Computed values

Q: What does hybrid DFT (HSE06) give for orthorhombic VTi<sub>3</sub>C<sub>4</sub> (space group Cmmm, no. 65)?
A: The N(E) within ~0.2 eV of E<sub>F</sub> is 0.213 states/eV per atom.